DFT results

Calculations on beryllium incorporated on the silicon sublattice (Be<sub>Si</sub>) in 3C-SiC (space group F-43m, #216) (q = -1, S = 1/2, n<sub>def</sub> = 1 × 10²⁰ cm⁻³, no scattering by free electrons or holes) with PBEsol (partly with r2SCAN force constants) + T-matrix and Boltzmann transport (remark: the same calculation in r2SCAN missed its lab check on dopants that give free carriers; the defect's scattering is probably a little low; leaves out scattering by the defect's spin or reorientation; from a small supercell, whose images affect the defect strongly; sensitive to a small gap between the defect's levels) yield a mean phonon-defect scattering rate τ⁻¹ at a frequency of 2 THz of 0.26 ns⁻¹, a mean phonon-defect scattering rate τ⁻¹ at a frequency of 3 THz of 1.4 ns⁻¹, a mean phonon-defect scattering rate τ⁻¹ at a frequency of 4 THz of 4.6 ns⁻¹, a mean phonon-defect scattering rate τ⁻¹ at a frequency of 6 THz of 23 ns⁻¹, a mean phonon-defect scattering rate τ⁻¹ at a frequency of 8 THz of 57 ns⁻¹ and a mean phonon-defect scattering rate τ⁻¹ at a frequency of 12 THz of 110 ns⁻¹.